At the LAK level, a neutral interstitial H atom in face-centered cubic Al (27-atom simulation cell) (remark: doubtful) shows a near-Fermi-level density of states (DOS, window half-width ≈ 0.4 eV) of 0.382 states/eV per atom. At the GGA-PBE level, In incorporated on the Sn sublattice in Pt6GaSn (P4/mmm, #123) (substituted fraction x = 1/4) shows a near-Fermi-level density of states (DOS, window half-width ≈ 0.4 eV) of 0.505 states/eV per atom. At the GGA-PBEsol level, IrNiAs (P4/nmm, #129) (remark: doubtful: the average over energy may be far from the value at the Fermi level itself, and can even change the other way) shows a near-Fermi-level density of states (DOS, window half-width ≈ 0.4 eV) of 0.259 states/eV per atom. According to SCAN, Nb2W4Mo (Fmm2, #42) has a near-Fermi-level density of states (DOS, window half-width ≈ 0.4 eV) of 0.447 states/eV per atom. According to PW91, hexagonal Pd2Ge (P-62m, #189) has a near-Fermi-level density of states (DOS, window half-width ≈ 0.4 eV) of 0.229 states/eV per atom. According to optB88-vdW, a neutral interstitial H atom in NiIn2 (Fm-3m, #225) (24-atom simulation cell) has a near-Fermi-level density of states (DOS, window half-width ≈ 0.4 eV) of 0.437 states/eV per atom. According to GGA-PBEsol, a nanosheet of NbWS2Te2 (remark: doubtful) has a near-Fermi-level density of states (DOS, window half-width ≈ 0.4 eV) of 0.513 states/eV per atom. At the GGA-PBE level, a neutral Sc interstitial in Sc2SeTe2 (P-6m2, #187) (35-atom simulation cell) (remark: doubtful) shows a near-Fermi-level density of states (DOS, window half-width ≈ 0.4 eV) of 0.411 states/eV per atom. According to GGA-PBE, Pd substituting for Ni in PtNiSi2 (Pmc21) (1 in 8) has a near-Fermi-level density of states (DOS, window half-width ≈ 0.4 eV) of 0.269 states/eV per atom. At the r²SCAN level, Br incorporated on the Se sublattice in pyrite-type PdSe2 (substituted fraction x = 1/16) shows a near-Fermi-level density of states (DOS, window half-width ≈ 0.4 eV) of 0.540 states/eV per atom. At the DFT-LDA level, Ge incorporated on the In sublattice in InBi (P4/nmm, #129) (12.5% Ge doping) shows a near-Fermi-level density of states (DOS, window half-width ≈ 0.4 eV) of 0.353 states/eV per atom. At the GGA-PBE level, a neutral interstitial N atom in Ru2CoCuAl8 (P4/mmm, #123) (24-atom simulation cell) shows a near-Fermi-level density of states (DOS, window half-width ≈ 0.4 eV) of 0.341 states/eV per atom. According to r²SCAN, a neutral Ti vacancy in C15 TiCo2 (Fd-3m) (24-atom cell) has a near-Fermi-level density of states (DOS, window half-width ≈ 0.4 eV) of 1.316 states/eV per atom. At the GGA-PBEsol level, N substituting for C (site 5 of 6) in NbSiC2 (P3m1) (1 in 18) shows a near-Fermi-level density of states (DOS, window half-width ≈ 0.4 eV) of 0.187 states/eV per atom. At the r²SCAN+D3(BJ) level, 3R-NbS2 (R3m, #160) shows a near-Fermi-level density of states (DOS, window half-width ≈ 0.4 eV) of 0.693 states/eV per atom. At the GGA-PBE level, GeAs3 (Im-3m, #229) (remark: doubtful) shows a near-Fermi-level density of states (DOS, window half-width ≈ 0.4 eV) of 0.393 states/eV per atom. At the DFT-LDA level, As incorporated on the Ge sublattice (site 2 of 3) in ordered Sn0.5Ge0.5 (P3m1, #156) (substituted fraction x = 1/12) shows a near-Fermi-level density of states (DOS, window half-width ≈ 0.4 eV) of 0.169 states/eV per atom. According to GGA-PBEsol, a neutral Ti antisite on the Al site in Ti2CuAl (Pmmm, #47) (32-atom simulation cell) has a near-Fermi-level density of states (DOS, window half-width ≈ 0.4 eV) of 0.990 states/eV per atom. According to GGA-PBE, a neutral Al vacancy (next to 1 N) in Ga4Al2N5P (P3m1) (36-atom cell) has a near-Fermi-level density of states (DOS, window half-width ≈ 0.4 eV) of 0.056 states/eV per atom. At the r²SCAN+rVV10 level, a neutral Ir antisite on the Nb site in Ta2NbIr (Fm-3m, #225) (32-atom simulation cell) shows a near-Fermi-level density of states (DOS, window half-width ≈ 0.4 eV) of 0.607 states/eV per atom. At the r²SCAN level, In incorporated on the Pd sublattice in SrPd2As2 (P4/mmm, #123) (25% In doping) shows a near-Fermi-level density of states (DOS, window half-width ≈ 0.4 eV) of 0.329 states/eV per atom. At the DFT-LDA level, a neutral interstitial C atom in Zr2Al (I4/mcm, #140) (24-atom simulation cell) shows a near-Fermi-level density of states (DOS, window half-width ≈ 0.4 eV) of 0.994 states/eV per atom. According to DFT-LDA, C substituting for Ge (next to 1 Si and 3 Sn) in SnSiGe2 (R3m) (25% C) has a near-Fermi-level density of states (DOS, window half-width ≈ 0.4 eV) of 0.093 states/eV per atom. At the GGA-PBE level, N incorporated on the C sublattice (next to 3 Si and 1 V) in Ta2VSi3C6 (P3m1, #156) (4.17% N doping) shows a near-Fermi-level density of states (DOS, window half-width ≈ 0.4 eV) of 0.404 states/eV per atom, a spin polarization near the Fermi level of 10.66 % and a maximum atom-resolved spin moment of 0.583 μ_B. At the r²SCAN+rVV10 level, W substituting for Mo in TaMoS4 (P-6m2) (1 in 4) shows a near-Fermi-level density of states (DOS, window half-width ≈ 0.4 eV) of 0.320 states/eV per atom. According to vdW-DF-C09, Pd3RuPt2Si3 (Amm2, #38) has a near-Fermi-level density of states (DOS, window half-width ≈ 0.4 eV) of 0.474 states/eV per atom. According to GGA-PBEsol, Ti substituting for Mo (site 1 of 2) in MoN (P63/mmc) (1 in 16) has a near-Fermi-level density of states (DOS, window half-width ≈ 0.4 eV) of 0.370 states/eV per atom. According to PBEsol+SOC, W incorporated on the Mo sublattice in alpha-MoGe2 (25% W doping) has a near-Fermi-level density of states (DOS, window half-width ≈ 0.4 eV) of 0.143 states/eV per atom. At the GGA-PBE level, a neutral vacant Ir site in IrNiSi2 (Pmm2, #25) (32-atom simulation cell) shows a near-Fermi-level density of states (DOS, window half-width ≈ 0.4 eV) of 0.268 states/eV per atom. According to GGA-PBEsol, Si substituting for As in In3NPAs (P3m1) (1 in 9) has a near-Fermi-level density of states (DOS, window half-width ≈ 0.4 eV) of 0.122 states/eV per atom. According to GGA-PBEsol, L12 AlFe3 (Pm-3m, #221) has a near-Fermi-level density of states (DOS, window half-width ≈ 0.4 eV) of 0.734 states/eV per atom, a spin polarization near the Fermi level of -24.42 % and a maximum atom-resolved spin moment of 2.275 μ_B. Measurements on AlFe3 (Fm-3m) find an ordered moment of 2.14 μB (for Fe, Fe I site). According to BLYP, a neutral Si antisite on the Co site in CaF2-type CoSi2 (24-atom simulation cell) has a near-Fermi-level density of states (DOS, window half-width ≈ 0.4 eV) of 0.248 states/eV per atom.